Compound	Symmetry	Method	Result
rubidium thallium zinc iodide (RbTlZnI$_{4}$)	P2$_{1}$/m	r²SCAN+rVV10	mean Bader basin volume V$_{Bader}$ of Rb 29.4 Å3; mean Bader basin volume V$_{Bader}$ of Tl 34.4 Å3; mean Bader basin volume V$_{Bader}$ of Zn 15.2 Å3; mean Bader basin volume V$_{Bader}$ of I 50.6 Å3
gold indium oxide (AuIn$_{3}$O$_{6}$)	P$\bar{1}$	DFT-HSE06	theoretical band-gap energy 2.58 eV
ScAg3	Pmmn	DFT-r2SCAN	shear modulus 36.1 GPa; Young's modulus 96.6 GPa; Poisson's ratio σ 0.34; mass per unit volume 8.46 g/cm3; bulk modulus (K) 99.2 GPa; A^U 0.36
MgZn2-type Ru$_{2}$Tm	-	DFT-r2SCAN	shear modulus 43.9 GPa; Young's modulus 122 GPa; Poisson's ratio σ 0.39; mass per unit volume 12 g/cm3; bulk modulus (K) 186 GPa; A^U 0.15
intermetallic NbMn$_{4}$Ga	F$\bar{4}$3m	DFT-r2SCAN	lightness in the CIE L*a*b* color space 83; a* value 1; b* coordinate in CIELAB colour space 4; CIELAB chroma C* 4
C$_{8}$H$_{24}$AlGe$_{2}$P	P$\bar{1}$	r²SCAN+rVV10	P 3p PDOS per atom integrated over occupied states 3.9; P 3p-band center vs. VBM (occupied states) -1.69 eV; H 1s PDOS per atom integrated over occupied states 0.6; H 1s-band center vs. VBM (occupied states) -4.67 eV
potassium zirconium phosphate	R$\bar{3}$c	DFT-r2SCAN	average Bader charge of K 0.90 e; average Bader charge of Zr 2.83 e; average Bader charge of P 3.91 e; average Bader charge of O -1.52 e
intermetallic Ca$_{4}$Al$_{2}$Sn$_{5}$	P2/m	DFT-r2SCAN	average Bader charge of Ca 1.39 e; average Bader charge of Sn -1.18 e
Na4BeP2	R-3m	r²SCAN shifted to the HSE06 gap	theoretical blueshift of the absorption onset from the bandgap 0.84 eV; optical absorption edge at 10 μm⁻¹ (direct transitions only) 3.13 eV; direct optical absorption coefficient α at λ = 589 nm 0.18 per μm; ideal solar cell efficiency for a 0.5 μm thick absorber with direct absorption only 10.0 %
Li2MgCdBi2	P-4m2	r²SCAN+rVV10	Li–Bi nearest-neighbor distance 2.92 Å; Mg–Bi nearest-neighbor distance 2.92 Å; Cd–Bi nearest-neighbor distance 2.96 Å
RbSrF3	P4/mbm	r²SCAN shifted to the HSE06 gap	optical absorption edge at 1 μm⁻¹ (direct transitions only) 8.17 eV; theoretical blueshift of the absorption onset from the bandgap 0.05 eV; optical absorption edge at 10 μm⁻¹ (direct transitions only) 9.11 eV; direct optical absorption coefficient α at λ = 589 nm 0.00 per μm; ideal solar cell efficiency for a 0.5 μm thick absorber with direct absorption only 0.0 %
C$_{16}$H$_{14}$O$_{6}$	Pba2	r²SCAN+rVV10 shifted to the HSE06 gap	n$_{a}$(589 nm) 2.09; refractive index at 589 nm for light polarized along b 2.18; n$_{c}$(589 nm) 1.71
SrIrPdGe2	P4/nmm	DFT-r2SCAN	K$_{0}$ 117 GPa
cesium lithium vanadium sulfide (Cs$_{2}$LiVS$_{4}$)	Fddd	r²SCAN+rVV10	m*$_{DOS}$ (electrons) 1.7 mₑ; effective DOS N$_{c}$ (T = 300 K) 5.6e+19 cm⁻³; energy separation to the next conduction band 0.03 eV; effective hole mass 2.5 mₑ; hole DOS effective mass 3.2 mₑ; N$_{v}$ at 300 K 1.4e+20 cm⁻³
La3Cu2Ge4	C2/m	DFT-r2SCAN	shear modulus 55.0 GPa; Young's modulus 135 GPa; Poisson's ratio σ 0.23; mass per unit volume 6.85 g/cm3; bulk modulus (K) 82.6 GPa; A^U 0.13
La$_{3}$Fe$_{4}$CmO$_{12}$	Pm	r²SCAN+U	m$_{e}$* 12.00 mₑ